Calculated properties

According to DFT-HSE06, the (001) face of KLiCu2Cl4 in I222 (d_slab = 8.0 Å) has an EA of 2.37 eV.

At the SCAN+rVV10 level, the (010) face of magnesium telluride in Pmmn (d_slab = 21.0 Å) shows an EA of 3.12 eV.

According to BEEF-vdW, the (11-20) face of BiInF6 in R-3 (d_slab = 11.7 Å) has an EA of 4.61 eV.

At the DFT-HSE06 level, a film, in (10-10) orientation, of Na3Ba3As2Bi (slab thickness of about 7 Å, indexed in the ordered cell, Ba atoms nearest the surface replaced with Ca) shows an EA of 2.61 eV.

According to PBEsol+D3(BJ), the (010) surface of Ga3NP2 in Imm2 (21.9 Å film) has an EA of 4.94 eV.

According to DFT-r2SCAN, the (010) face of cobalt pyrovanadate in C2/m (d_slab = 12.7 Å) has an EA of 4.92 eV.

At the r²SCAN+rVV10 level, Se substituting for Br in a sheet of CaOBr (1 in 8) (remark: doubtful) shows an EA of 6.55 eV.

At the DFT-HSE06 level, the (010) face of Pb3CdSeTe3 in Cm (d_slab = 8.8 Å) shows an EA of 3.77 eV.

According to r²SCAN+D3(BJ)-ATM, the (001) face of BaAgF5 in P-1 (d_slab = 7.6 Å) has an EA of 6.80 eV.

According to DFT-r2SCAN, the (11-20) surface of KLi2AsBr6 in R-3 (10.0 Å film) has an EA of 4.11 eV.

According to DFT-r2SCAN, the (11-20) surface of In4AlN3P2 in R3m (7.3 Å film) has an EA of 4.36 eV.

According to r²SCAN+D3(BJ), a freestanding sheet of Hf2Pt2S3Se5 in Cm (2-layer) (remark: doubtful) has an EA of 5.01 eV.

At the r²SCAN+rVV10 level, a freestanding sheet of PbAt2 in P6_3mc (2-layer) shows an EA of 3.81 eV.

At the DFT-HSE06 level, the (100) face of monoclinic lutetia (d_slab = 11.2 Å) shows an EA of 1.54 eV. As measured, Lu2O3 (Ia-3) has an electron affinity of 2 eV.

According to DFT-r2SCAN, the (010) face of Hg3SSe2 in Cc (d_slab = 19.3 Å) has an EA of 5.28 eV.

According to DFT-PBEsol, the (110) face of SrSiAs2 in I-42d (d_slab = 7.5 Å) has an EA of 3.17 eV.